First-principles data

C12H16Cl4N2O6Pt (space group P-1); r2SCAN+rVV10 shifted to the HSE06 gap; refractive index at 589 nm (at 44° from c): 1.67; refractive index at 589 nm (at 27° from a): 1.94; refractive index at 589 nm (nearly perpendicular to the ac plane): 1.99
C16H10O10Zn2 (space group P-1); r2SCAN+rVV10 shifted to the HSE06 gap; refractive index at 589 nm (at 44° from a): 1.60; refractive index at 589 nm (at 33° from b): 1.96; refractive index at 589 nm (at 46° from a): 2.22